Relaxed structures from a DFT study of interstitial H near the interface of SiO2 on Si(111)

They can include metastable forms and reference structures, such as a clean host or a free molecule. Learned potentials proposed many of the starting structures, and made any amorphous part.

A periodic cell (H7O85Si182, net moment 1 μB), relaxed in r2SCAN:
274
Lattice="11.5491 0 0 0 13.3358 0 -0.2515 0.7446 30.4363" pbc="T T T"
Si 7.605 0.196 0.637
Si 9.54 3.621 0.555
Si 11.434 0.281 0.682
Si 1.956 3.449 0.722
Si 0.027 6.895 0.727
Si 3.748 6.93 0.731
Si 1.851 10.273 0.709
Si 5.603 10.329 0.688
Si 9.585 10.258 0.662
Si 3.778 0.387 0.764
Si 5.671 3.597 0.804
Si 7.612 6.848 0.84
Si 7.588 9.164 1.339
Si 7.642 2.459 1.382
Si 11.458 2.506 1.429
Si 1.846 12.519 1.421
Si 1.893 5.713 1.48
Si 9.606 5.804 1.479
Si 3.748 9.15 1.516
Si 11.489 9.134 1.477
Si 5.668 12.521 1.498
Si 9.537 12.47 1.466
Si 5.654 5.813 1.572
Si 3.817 2.497 1.738
Si 7.616 9.157 3.744
Si 7.644 2.471 3.776
Si 11.472 2.494 3.809
Si 1.872 5.772 3.844
Si 9.585 5.802 3.835
Si 11.476 9.141 3.83
Si 1.847 12.498 3.799
Si 9.546 12.48 3.821
Si 5.682 5.819 3.905
Si 3.772 9.151 3.861
Si 5.689 12.499 3.852
Si 3.791 2.487 4.03
Si 9.554 1.369 4.602
Si 7.639 4.696 4.594
Si 11.488 4.694 4.644
Si 1.848 8.014 4.607
Si 9.534 8.042 4.589
Si 5.711 8.058 4.625
Si 3.758 11.384 4.627
Si 7.618 11.363 4.596
Si 11.476 11.373 4.6
Si 1.824 1.363 4.652
Si 5.742 1.367 4.668
Si 3.777 4.717 4.723
Si 1.835 1.361 7.012
Si 5.73 1.364 7.014
Si 9.555 1.37 6.967
Si 7.641 4.707 6.957
Si 11.488 4.702 6.994
Si 1.856 8.028 6.963
Si 9.547 8.042 6.964
Si 5.715 8.054 6.984
Si 3.771 11.38 6.989
Si 7.632 11.364 6.961
Si 11.475 11.374 6.961
Si 3.782 4.713 7.051
Si 1.839 10.252 7.748
Si 7.644 0.242 7.772
Si 11.457 0.247 7.787
Si 3.781 0.265 7.787
Si 1.849 3.588 7.793
Si 5.727 3.596 7.768
Si 9.554 3.593 7.754
Si 3.784 6.944 7.777
Si 7.627 6.928 7.77
Si 11.478 6.933 7.758
Si 5.704 10.274 7.771
Si 9.555 10.262 7.764
Si 11.457 0.248 10.148
Si 1.856 3.594 10.141
Si 5.737 3.597 10.114
Si 9.558 3.6 10.104
Si -0.054 6.936 10.119
Si 3.788 6.935 10.125
Si 7.63 6.935 10.139
Si 1.836 10.247 10.104
Si 5.71 10.274 10.13
Si 9.561 10.269 10.133
Si 7.639 13.58 10.125
Si 3.784 0.267 10.156
Si -0.085 2.483 10.899
Si 3.806 2.515 10.901
Si 7.652 2.466 10.895
Si 1.869 5.818 10.92
Si 5.698 5.809 10.918
Si 9.57 5.827 10.886
Si -0.082 9.144 10.946
Si 3.771 9.161 10.881
Si 7.638 9.167 10.921
Si 1.843 12.462 10.891
Si 5.714 12.487 10.942
Si 9.533 12.479 10.971
Si -0.077 2.487 13.245
Si 3.824 2.543 13.25
Si 7.67 2.464 13.245
Si 9.592 5.832 13.233
Si 3.768 9.162 13.22
Si 1.838 12.448 13.238
Si 1.886 5.819 13.284
Si 5.695 5.8 13.279
Si -0.09 9.137 13.324
Si 7.646 9.174 13.285
Si 5.717 12.49 13.312
Si 9.511 12.49 13.348
Si 1.891 1.373 13.859
Si 7.673 4.7 13.941
Si 5.698 8.051 13.95
Si 5.724 1.407 14.039
Si -0.047 4.706 14.036
Si 3.776 11.364 14.035
Si 9.575 1.39 14.138
Si 1.874 8.041 14.059
Si 9.519 8.014 14.126
Si -0.112 11.374 14.08
Si 3.777 4.731 14.199
Si 7.599 11.359 14.209
Si 1.93 1.351 16.144
Si 7.705 4.672 16.254
Si 5.691 8.057 16.264
Si 5.721 1.423 16.385
Si -0.01 4.723 16.387
Si 1.89 8.05 16.414
Si 3.752 11.355 16.383
Si 11.383 11.367 16.44
Si 9.603 1.418 16.537
Si 9.486 7.949 16.518
Si 7.564 11.34 16.639
Si 3.78 4.74 16.652
Si 3.803 13.594 17.049
Si 7.451 6.811 17.146
Si 1.78 10.288 17.111
Si 0.065 13.627 17.083
Si 1.818 3.457 17.173
Si 5.817 3.656 17.172
Si -0.031 6.942 17.178
Si 7.606 13.654 17.21
Si 9.623 3.695 17.257
Si 3.857 7.062 17.32
Si 5.569 10.165 17.29
Si 9.507 10.154 17.319
H 3.755 13.623 18.529
O 1.517 2.998 18.749
O 6.899 6.515 18.699
O 1.675 10.333 18.745
O 0.53 13.79 18.668
O 7.403 0.541 18.838
O 6.188 3.903 18.774
O 9.738 3.939 18.897
O 4.131 7.458 18.925
O 5.261 9.857 18.905
O 9.587 9.882 18.962
Si 0.205 6.849 19.507
Si 1.183 1.636 19.567
Si 6.578 5.22 19.648
H 1.259 5.87 19.862
Si 4.55 8.736 19.87
O 8.02 11.643 20
O 10.303 6.302 20.069
O 0.632 8.309 20.129
Si 9.546 4.864 20.227
Si 1.638 9.59 20.171
Si 8.02 13.244 20.176
O 2.524 1.087 20.283
Si 8.929 10.359 20.361
O 9.514 13.798 20.396
O 7.955 5.013 20.468
O 3.163 9.218 20.551
O 0.11 1.922 20.735
O 5.318 5.403 20.66
H 7.669 2.65 20.792
O 5.548 8.487 21.145
O 8.002 9.246 21.072
O 1.134 10.676 21.246
O 10.066 10.743 21.421
Si 10.629 0.911 21.468
O 4.772 1.348 21.536
O 10.139 4.185 21.548
O 7.164 13.606 21.465
Si 3.175 1.445 21.708
Si -0.113 11.309 22.033
O -0.148 12.922 21.967
Si 6.718 9.173 22.058
O 2.746 2.946 22.153
Si 5.197 5.521 22.27
Si 6.017 0.829 22.413
O 1.378 6.761 22.589
O 6.298 10.646 22.593
O 10.022 1.805 22.683
O 6.639 6.115 22.675
O 3.938 6.44 22.75
Si 10.452 3.368 22.892
O 2.651 13.758 22.859
O 5.14 4.1 23.043
H 0.58 7.143 22.96
O 0.451 3.444 23.249
O 6.621 1.992 23.342
O 5.524 12.986 23.378
Si 2.014 3.378 23.541
O 7.096 8.427 23.468
Si 2.559 6.324 23.614
O -0.012 10.842 23.564
Si 6.022 11.555 23.9
Si 7.015 6.906 24.015
Si 6.01 3.261 24.112
O 2.492 4.792 24.099
O 9.73 4.05 24.151
Si 2.271 0.688 24.42
O 8.412 6.341 24.64
O 2.353 2.278 24.675
O 0.746 13.591 24.678
O 7.239 4.049 24.772
O 4.815 11.006 24.817
O 2.29 10.857 24.946
O 7.33 11.731 24.854
H 9.855 13.064 24.867
O 2.374 7.151 25.004
Si 0.706 10.573 24.973
Si 8.642 4.775 25.067
O 5.781 6.62 25.05
O 5.04 2.829 25.33
O 0.563 9.01 25.303
O 3.3 13.22 25.372
Si 3.538 11.633 25.591
Si 11.1 13.053 25.631
Si 1.47 7.931 26.091
O 0.011 11.546 26.063
Si 7.541 11.97 26.445
O 9.065 4.662 26.624
Si 5.724 6.256 26.634
O 7.533 13.54 26.822
Si 5.085 3.232 26.897
O 8.942 11.287 26.889
O 10.928 13.975 26.935
O 5.794 4.688 27.006
O 0.352 7.115 26.96
O 7.034 7.013 27.157
O 2.476 8.592 27.179
O 3.752 11.414 27.183
O 4.356 6.78 27.282
O 6.364 11.261 27.266
O 3.624 3.297 27.557
O 5.908 2.108 27.703
O 8.474 2.416 27.817
O 10.924 3.16 27.793
O 10.634 9.362 27.791
Si 7.3 1.341 27.948
O 1.552 1.762 27.911
Si 9.409 3.716 27.892
Si -0.049 1.662 28.031
Si 3.761 8.076 28.02
O 4.908 9.209 28.028
Si 5.02 10.819 28.002
O 9.47 7.041 28.086
Si 10.911 7.774 28.071
Si 9.313 10.263 28.083
O 8.07 9.228 28.246
Si 7.97 7.615 28.29
Si 2.685 2.624 28.675
O 9.218 4.444 29.331
O 7.305 14.048 29.435
O 11.068 1.082 29.476
O 0.017 7.6 29.53
O 3.365 7.688 29.525
O 9.472 11.103 29.451
O 5.065 11.345 29.519
O 3.515 1.57 29.599
O 1.989 3.808 29.562
O 7.277 7.208 29.674
H 1.618 10.968 29.653
H 5.255 4.362 29.758

A periodic cell (H7O85Si182, net moment 1 μB), relaxed in r2SCAN:
274
Lattice="11.5491 0 0 0 13.3358 0 -0.2515 0.7446 30.4363" pbc="T T T"
Si 9.552 3.646 0.559
Si 7.645 0.211 0.694
Si 11.445 0.27 0.69
Si 1.959 3.448 0.723
Si 0.041 6.916 0.746
Si 3.761 6.939 0.738
Si 1.845 10.278 0.712
Si 5.603 10.346 0.697
Si 9.581 10.266 0.7
Si 3.789 0.388 0.786
Si 5.67 3.604 0.812
Si 7.616 6.872 0.858
Si 7.65 2.481 1.39
Si 11.457 2.504 1.418
Si 7.579 9.179 1.361
Si 1.854 12.518 1.433
Si 1.901 5.715 1.476
Si 9.612 5.822 1.48
Si 11.489 9.146 1.501
Si 3.745 9.158 1.512
Si 5.683 12.533 1.506
Si 9.557 12.471 1.515
Si 5.66 5.82 1.58
Si 3.816 2.502 1.748
Si 7.63 2.474 3.779
Si 11.453 2.485 3.799
Si 1.855 5.765 3.84
Si 9.568 5.804 3.831
Si 11.459 9.141 3.845
Si 7.59 9.162 3.755
Si 1.831 12.49 3.804
Si 5.666 5.817 3.909
Si 3.751 9.144 3.854
Si 5.673 12.498 3.855
Si 9.537 12.475 3.856
Si 3.772 2.483 4.036
Si 1.802 1.355 4.645
Si 9.535 1.369 4.609
Si 7.622 4.696 4.592
Si 11.466 4.685 4.631
Si 1.827 8.005 4.604
Si 9.508 8.043 4.581
Si 5.685 8.055 4.626
Si 3.742 11.372 4.617
Si 7.595 11.365 4.602
Si 11.464 11.367 4.617
Si 5.724 1.365 4.666
Si 3.757 4.713 4.723
Si 7.606 4.696 6.948
Si 9.499 8.038 6.944
Si 1.796 1.342 7
Si 5.695 1.35 7.007
Si 9.518 1.36 6.97
Si 3.745 4.699 7.048
Si 11.444 4.686 6.978
Si 1.815 8.009 6.956
Si 5.673 8.044 6.98
Si 3.734 11.354 6.969
Si 7.587 11.359 6.958
Si 11.441 11.36 6.969
Si 9.511 3.581 7.75
Si 11.42 6.92 7.726
Si 1.803 10.229 7.74
Si 9.505 10.257 7.745
Si 3.742 0.234 7.752
Si 7.605 0.233 7.775
Si 11.419 0.232 7.785
Si 1.805 3.569 7.77
Si 5.692 3.582 7.755
Si 3.742 6.929 7.77
Si 7.587 6.918 7.752
Si 5.663 10.262 7.767
Si 1.793 3.563 10.111
Si 5.687 3.573 10.096
Si 9.495 3.579 10.099
Si 3.728 6.912 10.113
Si 7.572 6.918 10.113
Si 11.403 6.92 10.076
Si 1.782 10.213 10.091
Si 5.654 10.258 10.124
Si 9.485 10.262 10.104
Si 3.73 13.549 10.107
Si 7.584 13.566 10.129
Si 11.402 13.557 10.143
Si 3.75 2.454 10.813
Si 1.774 5.803 10.842
Si 7.592 2.448 10.907
Si 11.4 2.458 10.88
Si 5.649 5.789 10.888
Si 9.494 5.802 10.881
Si 3.721 9.135 10.873
Si 7.576 9.144 10.906
Si 11.381 9.132 10.89
Si 1.789 12.424 10.871
Si 5.659 12.47 10.941
Si 9.474 12.46 10.97
Si 3.753 2.448 13.134
Si 11.393 2.453 13.222
Si 1.749 5.806 13.178
Si 5.627 5.767 13.241
Si 9.487 5.797 13.234
Si 3.71 9.121 13.211
Si 1.775 12.394 13.217
Si 7.596 2.44 13.265
Si 7.564 9.142 13.268
Si 11.342 9.128 13.25
Si 5.652 12.477 13.317
Si 9.442 12.465 13.353
Si 1.815 1.324 13.795
Si 3.646 4.654 13.916
Si 1.749 8.037 13.933
Si 7.577 4.665 13.99
Si 11.404 4.672 14.008
Si 5.635 8.003 13.97
Si 3.723 11.322 14.023
Si 5.644 1.395 14.068
Si 9.507 1.364 14.148
Si 9.435 7.987 14.106
Si 11.367 11.341 14.068
Si 7.526 11.324 14.199
Si 1.846 1.275 16.072
Si 3.56 4.622 16.243
Si 7.599 4.637 16.329
Si 5.591 7.942 16.298
Si 1.71 8.059 16.255
Si 5.624 1.458 16.442
Si 11.412 4.682 16.364
Si 3.714 11.302 16.372
Si 11.321 11.328 16.437
Si 9.396 7.935 16.501
Si 9.541 1.38 16.557
Si 7.466 11.296 16.628
Si 3.591 6.865 16.798
Si 3.724 13.55 17.019
Si 1.7 3.386 17.051
Si 5.553 3.786 17.071
Si -0.122 6.913 17.134
Si 1.736 10.258 17.073
Si 0.017 13.581 17.079
Si 7.416 6.776 17.227
Si 7.522 13.628 17.202
Si 9.523 3.656 17.309
Si 5.496 10.056 17.312
Si 9.432 10.14 17.302
H 3.626 13.559 18.495
O 5.374 4.463 18.581
O 0.6 13.759 18.63
O 1.554 2.979 18.663
O 1.737 10.277 18.709
O 7.387 0.49 18.838
O 7.056 6.48 18.841
O 9.676 3.914 18.943
O 5.269 9.712 18.936
O 9.522 9.885 18.944
Si 5.669 5.81 19.439
O 4.675 7.128 19.407
Si 1.247 1.628 19.51
Si 0.207 6.852 19.453
H 1.288 5.895 19.793
O 10.326 6.298 20.042
Si 4.689 8.638 20.026
O 0.6 8.316 20.081
Si 1.689 9.524 20.127
O 8.016 11.64 20.117
Si 8.059 13.25 20.173
O 2.596 1.144 20.261
Si 9.658 4.83 20.295
O 9.585 13.749 20.303
Si 8.972 10.364 20.383
O 3.179 9 20.46
O 0.163 1.908 20.667
O 8.114 4.869 20.75
O 5.349 5.229 20.912
O 8.106 9.242 21.161
O 1.259 10.643 21.212
O 10.191 10.737 21.35
Si 10.681 0.893 21.385
O 5.6 8.653 21.375
O 7.267 13.779 21.445
O 4.839 1.456 21.533
O 10.515 4.204 21.513
H 7.839 5.391 21.518
Si 3.237 1.528 21.685
O -0.063 12.925 21.906
Si 0.004 11.309 21.974
O 2.783 3.031 22.119
Si 6.858 9.261 22.191
Si 6.1 0.947 22.396
Si 5.235 5.523 22.475
O 10.013 1.802 22.56
O 1.502 7.04 22.584
O 6.726 6.132 22.749
O 6.531 10.76 22.686
O 2.729 13.84 22.846
Si 10.549 3.321 22.855
O 4.018 6.516 22.889
H 0.692 7.423 22.927
O 6.703 2.109 23.326
O 0.494 3.183 23.389
O 5.131 4.186 23.369
O 5.625 13.088 23.354
Si 2.065 3.402 23.533
O 0.099 10.867 23.514
Si 2.574 6.435 23.639
O 7.221 8.467 23.575
Si 6.139 11.689 23.938
O 9.754 4.07 24.038
O 2.345 4.891 24.006
Si 7.124 6.942 24.093
Si 6.108 3.261 24.263
Si 2.397 0.775 24.421
O 2.583 2.363 24.664
O 8.524 6.356 24.673
O 0.864 13.72 24.706
O 4.917 11.094 24.806
H 9.969 13.147 24.789
O 7.34 4.066 24.896
Si 0.795 10.63 24.941
O 2.381 10.907 24.917
O 7.415 11.888 24.916
Si 8.766 4.782 25.073
O 5.869 6.64 25.088
O 2.405 7.176 25.072
O 0.63 9.079 25.316
O 3.403 13.273 25.363
O 5.242 2.679 25.491
Si 3.622 11.685 25.576
Si 11.19 13.135 25.592
O 0.09 11.62 26.006
Si 1.506 7.994 26.13
Si 7.594 12.069 26.511
O 9.272 4.683 26.603
Si 5.77 6.269 26.669
O 10.945 0.68 26.916
O 8.999 11.386 26.942
O 7.542 13.634 26.886
Si 5.148 3.218 27.013
O 5.795 4.705 27.043
O 0.376 7.185 26.984
O 7.101 6.99 27.187
O 2.519 8.649 27.213
O 3.81 11.446 27.167
O 4.404 6.83 27.285
O 6.418 11.319 27.299
O 3.648 3.277 27.577
O 8.512 2.496 27.811
O 10.665 9.424 27.811
O 1.586 1.727 27.928
O 5.956 2.184 27.945
O 10.995 3.159 27.89
Si 9.496 3.756 27.915
Si 7.364 1.41 28.039
Si 3.81 8.119 28.035
O 4.961 9.249 28.038
Si 5.065 10.86 28.011
Si -0.015 1.641 28.058
O 9.51 7.093 28.133
Si 10.943 7.838 28.101
Si 9.337 10.314 28.103
O 8.094 9.27 28.203
Si 8.005 7.659 28.308
Si 2.703 2.607 28.694
O 9.254 4.502 29.335
O 7.458 0.729 29.494
O 11.088 1.016 29.48
O 3.411 7.707 29.531
O 9.468 11.116 29.493
O 5.074 11.381 29.529
O 3.531 1.558 29.62
O 2.001 3.795 29.567
O 0.058 7.662 29.553
O 7.284 7.28 29.684
H 1.598 10.973 29.656
H 5.244 4.377 29.769

A periodic cell (H7O85Si182, net moment 1 μB), relaxed in r2SCAN:
274
Lattice="11.5491 0 0 0 13.3358 0 -0.2515 0.7446 30.4363" pbc="T T T"
Si 9.523 3.623 0.584
Si 7.592 0.196 0.655
Si 11.425 0.281 0.694
Si 1.932 3.454 0.746
Si 0.012 6.903 0.731
Si 3.744 6.922 0.722
Si 1.833 10.277 0.71
Si 5.591 10.339 0.691
Si 9.571 10.263 0.666
Si 3.763 0.391 0.783
Si 5.652 3.595 0.817
Si 7.592 6.851 0.821
Si 7.573 9.165 1.337
Si 7.623 2.458 1.398
Si 11.439 2.505 1.448
Si 1.833 12.52 1.436
Si 1.879 5.721 1.481
Si 9.586 5.813 1.477
Si 3.734 9.148 1.5
Si 11.473 9.139 1.484
Si 5.653 12.525 1.513
Si 9.526 12.472 1.477
Si 5.644 5.813 1.577
Si 3.797 2.501 1.755
Si 7.6 9.158 3.746
Si 7.626 2.47 3.79
Si 11.454 2.493 3.825
Si 1.857 5.777 3.847
Si 9.566 5.809 3.836
Si 11.46 9.144 3.838
Si 1.832 12.499 3.813
Si 9.531 12.481 3.833
Si 5.67 5.822 3.911
Si 3.757 9.15 3.852
Si 5.673 12.499 3.866
Si 3.773 2.489 4.045
Si 9.537 1.369 4.614
Si 7.626 4.697 4.599
Si 11.471 4.698 4.644
Si 1.834 8.017 4.608
Si 9.517 8.045 4.594
Si 5.694 8.059 4.626
Si 3.744 11.379 4.631
Si 7.604 11.361 4.6
Si 11.461 11.374 4.609
Si 1.808 1.363 4.663
Si 5.724 1.367 4.678
Si 3.762 4.722 4.726
Si 1.819 1.36 7.021
Si 5.714 1.362 7.022
Si 9.539 1.369 6.977
Si 7.628 4.707 6.962
Si 11.473 4.704 6.995
Si 1.841 8.029 6.965
Si 9.532 8.042 6.968
Si 5.698 8.054 6.987
Si 3.756 11.376 6.994
Si 7.617 11.359 6.966
Si 11.461 11.373 6.97
Si 3.767 4.715 7.055
Si 7.63 0.237 7.773
Si 11.443 0.245 7.792
Si 3.766 0.262 7.788
Si 1.836 3.589 7.792
Si 5.714 3.595 7.766
Si 9.542 3.593 7.755
Si 3.768 6.943 7.778
Si 7.613 6.927 7.769
Si 11.465 6.933 7.757
Si 1.826 10.249 7.752
Si 5.689 10.271 7.772
Si 9.542 10.261 7.766
Si 1.847 3.591 10.141
Si 5.728 3.592 10.11
Si 9.551 3.597 10.105
Si -0.063 6.932 10.119
Si 3.773 6.93 10.126
Si 7.621 6.93 10.137
Si 1.828 10.241 10.107
Si 5.7 10.268 10.132
Si 9.554 10.265 10.135
Si 7.628 13.571 10.125
Si 3.773 0.261 10.155
Si 11.448 13.578 10.152
Si -0.09 2.479 10.895
Si 3.798 2.509 10.89
Si 7.645 2.458 10.882
Si 1.857 5.811 10.921
Si 5.688 5.804 10.903
Si 9.564 5.823 10.88
Si -0.088 9.137 10.943
Si 3.763 9.153 10.88
Si 7.632 9.161 10.913
Si 1.836 12.456 10.886
Si 5.704 12.48 10.934
Si 9.526 12.473 10.966
Si 7.665 2.45 13.23
Si -0.077 2.481 13.241
Si 3.819 2.534 13.239
Si 9.585 5.826 13.228
Si 3.762 9.151 13.221
Si 1.832 12.438 13.234
Si 1.873 5.808 13.29
Si 5.684 5.794 13.262
Si -0.093 9.129 13.322
Si 7.643 9.166 13.275
Si 5.706 12.479 13.301
Si 9.507 12.481 13.343
Si 1.892 1.362 13.846
Si 7.661 4.688 13.903
Si 5.7 8.04 13.932
Si 5.722 1.395 14.017
Si -0.062 4.693 14.04
Si 3.769 11.351 14.027
Si 9.577 1.384 14.119
Si 1.871 8.03 14.057
Si 9.519 8.007 14.115
Si -0.113 11.365 14.07
Si 3.776 4.718 14.18
Si 7.594 11.35 14.183
Si 1.938 1.342 16.131
Si 7.686 4.665 16.214
Si 5.692 8.048 16.248
Si 5.727 1.395 16.362
Si -0.027 4.703 16.401
Si 1.892 8.039 16.418
Si 3.749 11.34 16.376
Si 11.389 11.363 16.429
Si 9.609 1.405 16.517
Si 9.492 7.957 16.51
Si 3.781 4.725 16.631
Si 7.558 11.327 16.606
Si 3.808 13.579 17.043
Si 5.814 3.624 17.133
Si 7.468 6.807 17.102
Si 1.779 10.278 17.114
Si 0.075 13.622 17.071
Si 1.82 3.448 17.155
Si 9.577 3.682 17.231
Si -0.036 6.927 17.174
Si 7.62 13.634 17.176
Si 3.866 7.041 17.298
Si 5.571 10.155 17.274
Si 9.504 10.17 17.3
H 3.773 13.61 18.524
O 1.527 3.009 18.746
O 6.965 6.478 18.702
O 0.541 13.79 18.663
O 7.442 0.525 18.809
O 6.203 3.87 18.772
O 1.674 10.316 18.757
O 9.531 3.95 18.913
O 4.186 7.403 18.918
O 5.277 9.833 18.899
O 9.569 9.95 18.956
Si 1.201 1.639 19.546
Si 0.217 6.829 19.492
Si 6.479 5.222 19.578
Si 4.573 8.702 19.846
H 1.252 5.838 19.87
O 10.317 6.255 20.112
O 0.635 8.278 20.136
O 7.983 11.668 20.123
Si 9.572 4.835 20.242
Si 1.655 9.554 20.167
Si 8.046 13.276 20.167
O 2.536 1.094 20.275
Si 8.932 10.384 20.37
O 9.563 13.778 20.365
O 3.181 9.159 20.532
O 7.886 5.068 20.594
O 0.125 1.94 20.719
O 5.303 5.383 20.677
O 5.579 8.437 21.124
O 8.029 9.229 21.054
O 1.168 10.611 21.278
Si 10.68 0.879 21.434
O 10.09 10.732 21.422
O 7.229 13.823 21.417
O 4.781 1.4 21.53
H 7.638 5.431 21.515
O 9.985 4.129 21.602
Si 3.182 1.469 21.694
O -0.074 12.899 21.91
Si 6.744 9.135 22.033
Si -0.081 11.287 22.026
O 2.748 2.975 22.127
Si 5.181 5.49 22.295
Si 6.03 0.859 22.386
O 6.718 5.997 22.632
O 1.434 6.839 22.584
O 6.319 10.575 22.624
O 10.077 1.736 22.683
O 3.996 6.468 22.793
Si 10.444 3.302 22.917
H 0.719 7.384 22.919
O 2.664 13.792 22.854
O 5.135 4.084 23.069
O 0.446 3.511 23.176
O 5.559 12.938 23.249
O 6.582 1.97 23.409
O 7.149 8.327 23.404
Si 2.004 3.41 23.505
Si 2.579 6.367 23.628
O -0.008 10.862 23.569
Si 6.038 11.548 23.882
Si 7.086 6.836 23.997
O 2.488 4.824 24.056
Si 5.984 3.244 24.169
O 9.725 3.913 24.21
Si 2.268 0.717 24.412
O 2.318 2.314 24.648
O 8.484 6.261 24.587
O 0.749 13.603 24.669
O 7.232 4.034 24.791
O 4.816 11.046 24.801
O 7.331 11.762 24.844
O 2.297 10.899 24.941
H 9.861 13.077 24.866
O 5.84 6.544 24.999
O 2.391 7.169 25.021
Si 0.717 10.598 24.977
Si 8.66 4.706 25.1
O 0.588 9.03 25.291
O 5 2.861 25.379
O 3.315 13.263 25.357
Si 3.547 11.673 25.587
Si 11.103 13.07 25.634
Si 1.473 7.953 26.106
O 0.018 11.564 26.067
Si 7.537 11.989 26.443
Si 5.747 6.268 26.614
O 9.06 4.654 26.653
O 7.51 13.558 26.823
O 10.934 0.663 26.93
O 8.941 11.31 26.885
Si 5.078 3.261 26.952
O 5.804 4.713 27.031
O 0.345 7.137 26.955
O 7.053 7.053 27.103
O 4.374 6.833 27.201
O 2.475 8.61 27.194
O 6.359 11.263 27.245
O 3.759 11.448 27.175
O 3.62 3.337 27.605
O 5.91 2.131 27.729
O 8.478 2.408 27.83
O 10.925 3.167 27.813
O 10.628 9.379 27.778
O 1.557 1.779 27.902
Si 9.408 3.709 27.931
Si 7.294 1.344 27.971
Si -0.041 1.67 28.044
Si 3.773 8.087 28.015
O 4.901 9.235 28.033
Si 5.019 10.844 28.006
O 9.464 7.056 28.075
Si 10.903 7.793 28.073
Si 9.31 10.284 28.082
O 8.066 9.247 28.23
Si 7.966 7.636 28.277
Si 2.671 2.636 28.704
O 9.203 4.447 29.353
O 7.296 14.041 29.447
O 11.078 1.078 29.48
O 0.007 7.619 29.529
O 3.398 7.642 29.505
O 9.465 11.116 29.451
O 5.073 11.376 29.515
O 3.499 1.574 29.612
O 1.955 3.808 29.581
O 7.249 7.22 29.644
H 1.589 10.984 29.652
H 5.236 4.358 29.77
